With MS1, we obtain for Pd3In2 (#164) a calculated band gap of 0.00 eV. With PBEsol, we obtain for CoCu8 (#139) a calculated band gap of 0.00 eV. Calculations on V2MoO8 (#35) (uniaxial strain ε = -1% along [001]) with LDA yield a calculated band gap of 0.74 eV. With r2SCAN+D3(BJ)-ATM, we obtain for Zn5HgO6 (#12) a calculated band gap of 0.22 eV. With r2SCAN, we obtain for VCo3Se4 (#215) a calculated band gap of 0.00 eV. With HSE06, we obtain for La2ZrN3 (#164) a calculated band gap of 0.00 eV. With PBEsol, we obtain for Ca2ScN3 (#71) a calculated band gap of 0.00 eV. Calculations on BaCaO4 (#65) with DD-RSH-CAM yield a calculated band gap of 6.46 eV. With LDA+U, we obtain for CoAsO4 (#12) (+2.4% biaxial strain parallel to (100), zero out-of-plane strain) a calculated band gap of 1.69 eV. Calculations on zinc-blende CdSe (F-43m) with r2SCAN+rVV10 yield a calculated band gap of 1.00 eV. In experiments on CdSe (F-43m), the band gap is 1.7 eV (sphalerite, 300 K, direct). With PBEsol, we obtain for HfNb2CN2 (Immm) (on the lattice of HfZr2CN2) a calculated band gap of 0.00 eV. With r2SCAN, we obtain for hafnium triselenide (#11) (shear strain of +2.25% between the [100] and [010] directions) a calculated band gap of 0.44 eV. As measured, unstrained HfSe3 (ZrSe3 type, P21/m) has an optical gap of 1.02 eV (diffuse reflectance spectroscopy). With EV93, we obtain for CN (#58) (+2.4% biaxial strain parallel to (010), zero out-of-plane strain) (remark: doubtful: the cell may not be fully relaxed) a calculated band gap of 3.64 eV. Calculations on MgSiSb2 (I-42d) with DD-r2SCANH yield a calculated band gap of 1.47 eV. Calculations on LaTiTaO6 (P-31c) with LDA yield a calculated band gap of 3.46 eV. With evGW0@r2SCAN, we obtain for cristobalite-type boron arsenate (#82) (-2.4% (110) biaxial strain) a calculated band gap of 8.37 eV. Calculations on InGaAlAs3 (#9) with PBE0 yield a calculated band gap of 2.01 eV. Calculations on CsNO3 (Pmmn) with HSE06 yield a calculated band gap of 5.23 eV. With PBEsol+DMFT, we obtain for VSnS2Se2 (#164) (at the lattice parameters of NbSnS2Se2) a calculated band gap of 0.00 eV. With WC, we obtain for CsLaO2 (#194) a calculated band gap of 2.87 eV. Calculations on Sn7S2Se2Te3 (#12) (at the lattice parameters of Pb7S2Se2Te3) with optB88-vdW (remark: doubtful: the gap is so narrow that the bands may be crossed or inverted) yield a calculated band gap of 0.03 eV. With M06-2X, we obtain for lithium cadmium borate (#2) a calculated band gap of 7.28 eV. Calculations on HfCo3Zn2 (P4/mmm) (on the lattice of VCo3Zn2) with LDA yield a calculated band gap of 0.00 eV. Calculations on Ba2HfO4 (#139) with HSE06 yield a calculated band gap of 4.85 eV.